DFT results

Calculations on LiNbO3-type ZnSnO$_3$ (R3c) with PET-MAD-S 1.6 (machine-learned potential) yield a C44 of 77.04 GPa, a ν$_{VRH}$ of 0.307, a polycrystalline longitudinal sound velocity of 6.622 km/s, an aggregate shear-wave velocity V$_S$ of 3.495 km/s and a θ$_D$ from the mean sound velocity of 519.0 K.

With mBEEF, we obtain for HfZr2Zn3 (P4/mmm) a density of electronic states g(E) within roughly 0.2 eV on either side of the Fermi level of 0.245 states/eV per atom.

Calculations on Ta3W5 (P4/mmm) with r2SCAN yield a density of electronic states g(E) within roughly 0.2 eV on either side of the Fermi level of 0.440 states/eV per atom.

With r²SCAN+rVV10, we obtain for Co$_4$CuGa$_5$ intermetallic (P4/mmm) a calculated energy band gap of 0.00 eV.

Calculations on a (11$\bar{2}$0)-oriented surface of BaAgBi intermetallic (P$\bar{6}$m2) (film thickness 12.2 Å) with N12-SX yield a calculated energy band gap of 0.00 eV.

Calculations on a Ge$_{\mathrm{Ga}}$ center in NbAgGa$_2$ intermetallic (P4/mmm) (1 out of 16) with SOGGA (remark: doubtful: it includes the strain energy of another functional's geometry) yield a ΔE$_{sub}$ of 0.37 eV.

Calculations on a v$_{\mathrm{Mo}}^{0}$ center (next to 2 Mo, 2 Nb and 4 Ti) in Ti$_2$NbMo$_5$ intermetallic (I4/mmm) (32 atoms per supercell, pure elements as reference) with r²SCAN+D3(BJ)-ATM yield a defect formation enthalpy ΔH$_f$ of 2.88 eV.

With RS-DDH, we obtain for wolframite-type MgWO$_4$ a calculated energy band gap of 5.48 eV. Experiment gives it a band gap of 4.06 eV (wolframite, direct, optical absorption).

Calculations on the silver copper antimonide AgCuSb (I4/mmm) with PBEsol yield a bulk elastic modulus of 93 GPa.

Calculations on a (001)-oriented surface of V$_3$CrMn intermetallic (Cmcm) (film thickness 8.1 Å) with LDA yield a density of electronic states g(E) within roughly 0.2 eV on either side of the Fermi level of 0.949 states/eV per atom.

Calculations on a nanosheet of C1 Ni1 O5 (P1) (number of layers: 1) with HSE06 (remark: doubtful: the run may have ended in a false, metastable or unconverged electronic or spin state) yield an E$_{vac}$ − E$_{CBM}$ of 4.82 eV.

With HSE06, we obtain for a (010)-oriented surface of hafnium tantalum molybdenum carbide HfTa$_2$MoC$_4$ (C2/m) (film thickness 6.3 Å) (remark: doubtful: it includes the strain energy of another functional's geometry) an E$_{surf}$ of 3.36 J/m2.

Calculations on HfTiInAl (I4/mmm) with PET-OMAD-S (machine-learned potential) yield a bulk elastic modulus of 104 GPa.

Calculations on the barium copper bismuth selenide BaCuBiSe$_3$ (P2$_1$/m) with N12 yield a m$_e$* of 0.28 m0.

With LDA, we obtain for a Pt$_{\mathrm{Ru}}$ center in TaRuCu intermetallic (I4mm) (1 out of 9) (remark: doubtful: it includes the strain energy of another functional's geometry) a ΔE$_{sub}$ of -0.54 eV.

Calculations on Ge1 Si5 (C2) with r2SCAN yield an a-axis lattice constant of 12.25 angstrom, a lattice constant b of 5.477 angstrom and a c of 7.744 angstrom.

With PBEsol, we obtain for a F$_{\mathrm{N}}$ center (next to 6 Ta) in tantalum vanadium nitride Ta$_2$VN$_3$ (P$\bar{6}$m2) (1 out of 12) a density of electronic states g(E) within roughly 0.4 eV on either side of the Fermi level of 0.298 states/eV per atom.

Calculations on F substituting for B in VB2 (P-3m1) (1 in 36) with r²SCAN+SOC yield a density of electronic states g(E) within roughly 0.4 eV on either side of the Fermi level of 0.394 states/eV per atom.

Calculations on the molybdenum germanide MoGe$_2$ (P6$_2$22) with LDA yield an optical reflectance for 589 nm light of 58.58 %, an optical extinction coefficient at a wavelength of 589 nm of 3.489, a real part of the complex refractive index at 193 nm of 1.615 and an optical extinction coefficient at a wavelength of 193 nm of 3.584.

Calculations on Sn3Ge5C2 (Imm2) with LDA yield a density of electronic states g(E) within roughly 0.4 eV on either side of the Fermi level of 0.196 states/eV per atom.

Calculations on ScZr$_2$Fe intermetallic (P4mm) with r²SCAN+rVV10 yield a density of electronic states g(E) within roughly 0.4 eV on either side of the Fermi level of 0.831 states/eV per atom.

Calculations on a (110)-oriented surface of Sr$_2$Sn$_2$Bi intermetallic (Cmmm) (film thickness 4.4 Å) with PBEsol yield an E$_{surf}$ of 0.65 J/m2.

Calculations on a (110)-oriented surface of CrNi$_5$Zn$_4$ intermetallic (P4/mmm) (film thickness 7.3 Å) with r2SCAN (remark: doubtful) yield a density of electronic states g(E) within roughly 0.2 eV on either side of the Fermi level of 0.582 states/eV per atom.

Calculations on a Sn$_{\mathrm{Si}}^{0}$ center (site 5 of 6) in Ge9 Si6 Sn1 (R3m) (cell size N$_{atoms}$ = 48) with GFN1-xTB (tight binding) yield a calculated E$_{LUMO}$ − E$_{HOMO}$ of 0.078 eV.

With PBEsol, we obtain for YSc2S3 (P-3m1) a lowest zone-center optical phonon frequency (negative if imaginary) of 135.4 cm^-1.

With DD-r²SCANH, we obtain for a v$_{\mathrm{Se}}^{0}$ center (site 1 of 3) in gallium selenide Ga$_2$Se$_3$ (C2/m) (cell size N$_{atoms}$ = 30) a calculated largest E$_g$ near the Fermi energy of 1.871 eV and a calculated E$_{LUMO}$ − E$_{HOMO}$ of 1.871 eV. Measurements on undoped Ga2Se3 (β, Cc) find a band gap of 1.98 eV (300 K, indirect, optical absorption).

With HSE06, we obtain for a v$_{\mathrm{Ti}}^{0}$ center in titanium rhodium silicide Ti$_2$Rh$_5$Si (Pbam) (cell size N$_{atoms}$ = 32) a density of electronic states g(E) within roughly 0.4 eV on either side of the Fermi level of 0.401 states/eV per atom.

With r2SCAN, we obtain for As substituting for Se (site 2 of 2) in Zn4SSe3 (P-4m2) (1 in 12) (remark: doubtful) a total magnetic moment per cell of 0.333 Bohr magnetons and a maximum local spin moment of 0.100 Bohr magnetons.

Calculations on the tantalum niobium phosphide Ta$_3$Nb$_5$P$_8$ (Amm2) with r2SCAN yield an a-axis lattice constant of 3.331 angstrom, a lattice constant b of 6.660 angstrom and a c of 22.94 angstrom.

Calculations on the cadmium zinc telluride CdZnTe$_2$ (I$\bar{4}$2d) with PBEsol yield a density ρ of 5.818 g/cm^3, a mean nearest-neighbour (NN) spacing of 2.677 angstrom, an a-axis lattice constant of 6.295 angstrom, a c of 12.47 angstrom and a Cd–neighbour distance averaged over the 4 closest atoms of 2.807 angstrom.

Calculations on a Pt$_{\mathrm{Ag}}$ center in Ag$_2$Cu$_3$Al$_8$ intermetallic (Cmmm) (1 out of 4) with r²SCAN+D3(BJ)-ATM yield a ΔE$_{sub}$ of -3.07 eV.

Calculations on an O$_{\mathrm{i}}^{0}$ center in Al8 As7 Sb1 (Cm) (48 atoms per supercell, pure elements as reference) with PBEsol yield a defect formation enthalpy ΔH$_f$ of -1.85 eV.